Within DFT-r2SCAN, La2InSn2 (P4/mbm) is found to have a D_calc of 6.85 g/cc, a cohesive energy (E_coh) of 4.15 eV per atom and a D(E_F) of 0.552 per eV per atom.
ScPd2LiTe2 (P-4m2) was studied in DFT-r2SCAN, where its ΔE_f equals -1.00 eV per atom.
MnSbO3F (Cc) was studied in r2SCAN+U, where its ΔE_f equals -2.01 eV per atom.
Within DFT-r2SCAN, IrV3Zr2 (P63/mmc) is found to have a volume per atom of 16.5 Å³/atom.
Within DFT-r2SCAN, GaMnLi3O4 (P-42c) is found to have a theoretical energy band gap of 2.45 eV.
Within DFT-r2SCAN, Fe2CaP2 (I4/mmm) is found to have a bulk modulus B_0 of 61 GPa.
RaBaReO4 (P4/nmm) was studied in DFT-r2SCAN, where its volume per atom equals 16.0 Å³/atom.
Within r2SCAN+D4, H2IBrO2 (P1) is found to have a volume per atom of 20.7 Å³/atom.
Within a learned potential (on structures that it relaxed and DFT didn't), Cu5Na2S5 (P3m1) (ion: Na, by: vacancy, directions: 1) is found to have an activation energy for Na vacancy hopping (machine-learned force field) of 0.55 eV.
Within DFT-r2SCAN, AlSc3O6 (R-3) is found to have a volume per atom of 11.0 Å³/atom.
AlNiNaO4 (P2/m) was studied in r2SCAN+rVV10, where its ΔE_f equals -1.95 eV per atom.
H2O (I41/amd) was studied in r2SCAN+rVV10, where its D_calc equals 1.64 g/cc and its cohesive energy (E_coh) equals 3.57 eV per atom. In experiments on it, the density is 1.5 g/cm³ (ice VIII, 110 K). In experiments on H2O (ice, P63/mmc), the cohesive energy is 977.22 kJ/mol (270 K, enthalpy of atomisation from thermochemical data).
CrNi2F6 (P42/mnm) was studied in r2SCAN+U, where its ΔE_f equals -2.41 eV per atom.
LiNbO3-type NiPbO3 was studied in DFT-r2SCAN, where its magnetization M equals 0.00 μB per atom.
V2NaKCl6 (P312) was studied in r2SCAN+U (remark: the magnetic order is undecided), where its magnetization M equals 0.60 μB per atom.
Within DFT-HSE06, ScHgKTe3 (R3m) is found to have a theoretical energy band gap of 1.33 eV.